First-principles data

| formula | space group | method | transverse speed of sound in a polycrystal [km/s] | elastic Debye temperature [K] |
|---|---|---|---|---|
| CsRbK2Cd4As4 | C2/m | PET-OMAD-S (machine-learned potential) | 1.940 | 203.5 |
| Zr₂Pd₄HgAu | Cmmm | PET-OMAD-S (machine-learned potential) | 2.268 | 296.3 |
| LaGd₂In₃ | P4/mmm | DFT (PBEsol) | 1.865 | 207.1 |
| GaAl₂BN₄ | I4̄ | DFT (PBEsol) | 5.853 | 916.5 |
| AuCuInGaTe₃Se | P1 | DFT (PBEsol) | 1.749 | 192.3 |
| B₅P₂AsBi₂ | C2 | DFT (PBEsol) | 3.976 | 529.6 |
| Fe2Co3Ni | P4mm | DFT (PBEsol) | 3.023 | 459.1 |
| Ca₂O₂Br₂Cl | Cm | DFT (PBEsol) | 1.929 | 229.1 |
| TaTiHfNb₃Si₄ | Pm | PET-OMat-S (machine-learned potential) | 3.642 | 475.4 |
| Hf₄Nb₄NiPd₃ | I4mm | DFT (PBEsol) | 2.213 | 285.9 |
| Sc₂Ni₈AlIn | Immm | MACE-MPA-0 (machine-learned potential) | 2.908 | 401.3 |
| Fe4SiGe3 | Im-3m | vdW-DF2 | 1.888 | 273.2 |
| Cu₄Sn₂S₂Te₃Se | P1 | MACE-MPA-0 (machine-learned potential) | 1.608 | 183.2 |
| ScSbO₄ | Cmmm | DFT (PBEsol) | 4.155 | 604.2 |
| BaSr₃SSe₃ | Pmmm | PET-MAD-S 1.6 (machine-learned potential) | 2.587 | 270.3 |
| CoAsTe | Pmn2₁ | DFT (PBEsol) | 3.144 | 396.7 |
| Ra₄Sr₂Se₅S | C2/m | r2SCAN meta-GGA | 1.998 | 199.2 |
| Ga₂Al₄P₃As₃ | P4̄m2 | DFT (PBEsol) | 3.489 | 415.2 |
| HfTa3Pd2Sb6 | Fmm2 | PET-MAD-S 1.6 (machine-learned potential) | 2.249 | 271.9 |
| Ba₄Sr₂Te₃S₃ | Cm | PET-OMat-S (machine-learned potential) | 2.108 | 209.3 |
| ZnCo3Ge2 | P6/mmm | DFT (PBEsol) | 3.188 | 445.6 |
| Ba₃Sc₂ZrS₅O₄ | P1 | DFT (PBEsol) | 2.812 | 342.2 |
| Fr₃Cs₃H₂F₄ | C2/m | PET-MAD-S 1.6 (machine-learned potential) | 1.375 | 146.7 |
| Y3NbO7 | Cmcm | HSE06 hybrid DFT | 4.003 | 563.3 |
| ordered GaP₀.₈As₀.₂ | I4̄m2 | DFT (PBEsol) | 3.398 | 409.6 |
| Al₃SbAs₂ | I4̄m2 | DFT (PBEsol) | 2.996 | 340.2 |
| La₂TeSeHF | Imm2 | DFT (PBEsol) | 2.626 | 313.2 |
| SnPbC₃Si₃ | Pm | HSE12s | 2.637 | 346.8 |
| CSi₄ | C2/m | DFT (PBEsol) | 5.272 | 697.7 |
| Ta₆W₄CuRh | I4/mmm | PET-MAD-S 1.6 (machine-learned potential) | 2.037 | 268.1 |
| ordered InAs₀.₈P₀.₂ | Imm2 | DFT (PBEsol) | 2.251 | 247.5 |
| MnReAl10 | Imm2 | HSE06 hybrid DFT | 3.955 | 538.0 |